Simulation summary

r2SCAN molecular dynamics predicts that the recoil ejection of AlBr from the surface of initially bare Al(110), then modified (added Br: 4.4 per nm²) (kick along the outward normal to the group AlBr as a whole with ligands that it shared with its neighbours, which has 7 Al-Al and 1 Br-Al bonds to the surface and whose Al lies 2.40 Å below the highest atom, 0.90 nm² cell at 0 K, one trajectory after a recoil of 2.917 eV) has a magnetic moment enclosed by the atom-centred spheres of the AlBr at a simulation time of 280.56 fs of 0.00 Bohr magnetons.
ωB97X-D3(BJ) gives an intermediate of the gas-phase ligand exchange Ir(acac)(cod) + Al(CH3)2Cl → Ir(cod)Cl + Al(acac)(CH3)2 (singlet, with both the old and the new bonds; acac: acetylacetonate, cod: 1,5-cyclooctadiene) a d(Ir–O) for the bond broken by the reaction of 2.12 Å, a bond order (Mayer) of the Ir–O bond broken on going from reactants to products of 0.32, a d(Al–Cl) for the bond broken by the reaction of 2.29 Å, a bond order (Mayer) of the Al–Cl bond broken on going from reactants to products of 0.68, a r_Ir–Cl (bond formed during the reaction) of 2.43 Å and a Mayer bond order for the iridium–chlorine bond established in the course of the reaction of 0.42.
ωB97M-V/SMD//B3LYP-D4 gives TS3 of the aqueous Si(OH)3-NHSiH3 + OH⁻ reaction (Si–N cleavage, cluster model of SiN_x) (4 further explicit waters, etchant at 1 mol/L, associative path; at this point: Si-N breaks and H transfer) a Wiberg bond index (WBI) for the Si-N bond to the departing group of 0.31, a central Si atomic charge (IAO) of 1.85 e and an IAO charge on the leaving N of -0.94 e.
DFT-r2SCAN predicts that an O atom (bonded to 1 In and 2 Zn; 2.51 Å from the defect) at an O vacancy holding one H (charge -1; as H on metal; the missing O was bonded to 2 In, 1 Ga and 1 Zn; nearest metals Ga at 2.1 Å, In at 2.2 Å, Zn at 2.2 Å, In at 2.4 Å and Zn at 3.2 Å) in non-crystalline In–Ga–Zn oxide with [In]:[Ga]:[Zn] = 1:3:2 (remark: such values missed their lab check; a learned potential made the glass; it may ionize in a larger cell; metals trap two of the electrons, and in HSE06 such forms are almost never as stable as charge +1) has a ¹⁷O NMR quadrupolar coupling parameter C_Q of 4.17 MHz and an EFG asymmetry parameter η of 0.68.
HISS predicts that interstitial H near the interface of amorphous ZrO2 on amorphous Al2O3 (5.8 Å into the amorphous ZrO2 from interface 2, bonded to 1 O at charge +1, bonded to 2 Zr at charge -1) (remark: one site in one model; the H stays a proton, with its electrons on the stack's own atoms; its depth differs with its charge; the same calculation in HSE06 missed its lab check) has a defect effective U parameter centered on charge state 0 of -2.35 eV.
r2SCAN with semicore states gives an O atom (bonded to 3 Ga at 1.86 to 1.99 Å) in Ga-Zn-O in the amorphous phase (Ga:Zn at. ratio 1:1) (quenched, defect-free, sample ID 6) (remark: such values missed their lab check; a learned potential made the glass) a ¹⁷O NMR quadrupolar coupling parameter C_Q of 5.68 MHz.
PBEsol on r2SCAN geometries gives Zr dissolved in titanium diboride [P6/mmm, No. 191] (chemical potentials bounded by the elemental phases or spontaneous vacancy formation, competing compounds not considered) (remark: the same calculation in r2SCAN missed its lab check; may not be converged with the cell's size; this route is in doubt) an equilibrium activation energy Q for diffusion via Ti vacancies in the Ti-rich limit, measured from its lowest-energy site of 12.05 eV and an activation energy for Ti-vacancy-mediated diffusion at equilibrium under B-rich conditions, referenced to the most stable site of 8.66 eV.
RPBE//r2SCAN+rVV10 predicts that the reaction Cl* + H* → HCl(g) (recombinative desorption) at two top atoms that face each other across a trough (Si-Cl and Ge-H) on Si(110) with H termination away from the reaction site (1.25 nm² supercell) (remark: r2SCAN+rVV10 missed its lab check on barriers) has an activation barrier of 2.39 eV, a backward barrier from the adsorbed products of 0.07 eV and a maximum uphill energy along the full pathway through desorption, from any state to any later one of 2.39 eV.